First-principles data

TaWC (P-3m1), Nb substituting for Ta (site 2 of 2), 25% Nb by LDA -> density of electronic states g(E) within roughly 0.4 eV on either side of the Fermi level 0.365 states/eV per atom
tetragonal SnAgY2 (P4/mmm, No. 123), neutral Sn vacancy, 32-atom host supercell by WC -> density of electronic states g(E) within roughly 0.4 eV on either side of the Fermi level 0.881 states/eV per atom
tetragonal Ga2Pt9Ta (P4/mmm, No. 123) by HSE06 -> density of electronic states g(E) within roughly 0.4 eV on either side of the Fermi level 0.334 states/eV per atom
AgCu7 (Cmmm), neutral Cu vacancy (site 3 of 3), 32-atom cell by r2SCAN+SOC -> density of electronic states g(E) within roughly 0.4 eV on either side of the Fermi level 0.288 states/eV per atom
hexagonal Zn4NiY (P-6m2, No. 187), Li incorporated on the Zn sublattice (6-fold site), 1/24 substitution by GGA-PBEsol -> density of electronic states g(E) within roughly 0.4 eV on either side of the Fermi level 0.543 states/eV per atom
WNi7 (P-6m2) by WC -> density of electronic states g(E) within roughly 0.4 eV on either side of the Fermi level 1.303 states/eV per atom
tetragonal In3Sc2 (P4/m, No. 83), neutral In on the Sc site, 30-atom host supercell by r2SCAN+SOC -> density of electronic states g(E) within roughly 0.4 eV on either side of the Fermi level 0.619 states/eV per atom
orthorhombic SnSb3 (Pmm2, No. 25), Bi incorporated on the Sb sublattice (next to 2 Sb and 4 Sn), 1/24 substitution by HSE06 (remark: doubtful: the cells may differ in a second way, such as a distortion that only some of them made, so their differences needn't come from the stated change) -> density of electronic states g(E) within roughly 0.4 eV on either side of the Fermi level 0.401 states/eV per atom
La2PdSi3 (Fmmm), Y substituting for La (next to 4 Pd and 8 Si), 1 in 8 by GGA-PBEsol -> density of electronic states g(E) within roughly 0.4 eV on either side of the Fermi level 0.450 states/eV per atom
trigonal Sn6Cu5Au (P-3m1, No. 164), Sb incorporated on the Sn sublattice (site 2 of 3), 16.7% Sb doping by GGA-PBEsol -> density of electronic states g(E) within roughly 0.4 eV on either side of the Fermi level 0.355 states/eV per atom
rhombohedral Mo4Ti (R-3m, No. 166), Sc incorporated on the Ti sublattice, 1/7 substitution by GGA-PBEsol -> density of electronic states g(E) within roughly 0.4 eV on either side of the Fermi level 0.609 states/eV per atom
monoclinic Al6GaAg2 (C2/m, No. 12), neutral N interstitial defect, 27-atom host supercell by HSE06 -> density of electronic states g(E) within roughly 0.4 eV on either side of the Fermi level 0.320 states/eV per atom